## orthorhombic Pt2GeTe [Pmc2_1, #26]
Meep, on r²SCAN results
contrast of the reticle's dense line/space pattern: 94.7 %
best focus (BF) difference between two pitches on the photomask: 7.8 nm

## cubic MnNiSn [F-43m, #216]
Meep, on r²SCAN results
contrast of the reticle's dense line/space pattern: 93.7 %
best focus (BF) difference between two pitches on the photomask: 11.3 nm

## orthorhombic BaOs2Si2 [Pnma, #62]
Meep, on r²SCAN results
contrast of the reticle's dense line/space pattern: 97.1 %
best focus (BF) difference between two pitches on the photomask: 6.1 nm

## rhombohedral MnNi4Ga3 [R-3m, #166]
Meep, on r²SCAN results
contrast of the reticle's dense line/space pattern: 94.7 %
best focus (BF) difference between two pitches on the photomask: 5.9 nm

## monoclinic ThPt15In2Sn2 [P2/m, #10]
Meep, on r²SCAN results
contrast of the reticle's dense line/space pattern: 95.8 %
best focus (BF) difference between two pitches on the photomask: 5.3 nm

## trigonal Th2Pt4InSn [P-3m1, #164]
Meep, on r²SCAN results
contrast of the reticle's dense line/space pattern: 94.2 %
best focus (BF) difference between two pitches on the photomask: 7.1 nm

## trigonal Rh4AgIn5 [P3m1, #156]
Meep, on r²SCAN results
contrast of the reticle's dense line/space pattern: 95.4 %
best focus (BF) difference between two pitches on the photomask: 7.2 nm

## hexagonal RuOs3 [P6_3/mmc, #194]
Meep, on r²SCAN results
contrast of the reticle's dense line/space pattern: 90.5 %
best focus (BF) difference between two pitches on the photomask: 13.4 nm